DFT results

Ni4KAs3 in P4/mmm
functional: r2SCAN
cell volume per atom: 17.4 Å³ per atom

Rb3SiTe4 in Cmcm
functional: r2SCAN+rVV10
cell volume per atom: 42.4 Å³ per atom

GaTe2Se4Cl3 in Cm
functional: rev-vdW-DF2
formation energy per atom: -0.38 eV atom⁻¹

BaNaAs in Pnma
functional: r2SCAN+rVV10
remark: the crystal is unstable
exothermicity of the O2 uptake reaction: 7.14 eV per molecule

InMnSr2O5 in Ima2
functional: r2SCAN+U
formation energy per atom: -2.45 eV atom⁻¹

CoUSi in Pnma
functional: r2SCAN
ρ: 10.88 g cm⁻³
signed distance to the hull of all other phases (positive above): 52 meV/atom
atomisation energy per atom: 5.42 eV atom⁻¹
N(E_F): 0.90 per eV per atom

HgCsSe in Cm
functional: HSEsol
formation energy per atom: -0.75 eV atom⁻¹

suredaite (SnPbS3)
functional: HSE06
calculated electronic band gap: 1.60 eV
measured: band gap = 1.05 eV (orthorhombic)

MnLiSbO4 in Imma
functional: r2SCAN+U
ρ: 5.04 g cm⁻³
signed distance to the hull of all other phases (positive above): 28 meV/atom

Al3InAs4 in Pmn21
functional: r2SCAN
total magnetic moment per atom: 0.00 μB/atom

Zn5BaP4 in R3m
functional: r2SCAN+rVV10
cell volume per atom: 19.9 Å³ per atom

Ir2Mn6N in P4/mmm
functional: r2SCAN
remark: the magnetic order is undecided
FM stabilisation energy against the most favourable competing order: -318 meV per magnetic atom

SrMg4Se5 in R-3m
functional: r2SCAN
total magnetic moment per atom: 0.00 μB/atom

MnCa3N3 in Cmcm
functional: r2SCAN
largest atom-resolved magnetic moment: 1.56 μB
saturation magnetisation μ_0M_s: 0.00 T
FM stabilisation energy against the most favourable competing order: -33 meV per magnetic atom

CsCl-type HgLa in Pm-3m
functional: PBEsol
remark: the magnetic order is undecided
largest atom-resolved magnetic moment: 0.13 μB
saturation magnetisation μ_0M_s: 0.06 T
Fermi-level spin polarization magnitude: 17 %
FM stabilisation energy against the most favourable competing order: 3 meV per magnetic atom

AlOSCl5 in P21/m
functional: r2SCAN+D4
total magnetic moment per atom: 0.00 μB/atom

ScCsCl3 in P63/mmc
functional: HSE06
bandgap calculated with the HSE06 hybrid functional: 1.21 eV

CuInF6 in P42nm
functional: HSE06
calculated direct band gap: 4.08 eV
ρ: 4.51 g cm⁻³

Cs2MgVF6 in Fm-3m
functional: r2SCAN
total magnetic moment per atom: 0.30 μB/atom

Bi4Mg5Gd in P-3m1
functional: r2SCAN+rVV10
formation energy per atom: -0.42 eV atom⁻¹

AgKRb2O2 in Ibam
functional: HSE06
calculated electronic band gap: 3.02 eV

LiTlSe2 in P-3m1
functional: r2SCAN+rVV10
cell volume per atom: 22.4 Å³ per atom

V2Na2As2O in I4/mmm
functional: HSE06
calculated electronic band gap: 0.00 eV

Bi2HgNa4 in R-3m
functional: PBE
ρ: 4.57 g cm⁻³
atomisation energy per atom: 1.67 eV atom⁻¹
N(E_F): 0.01 per eV per atom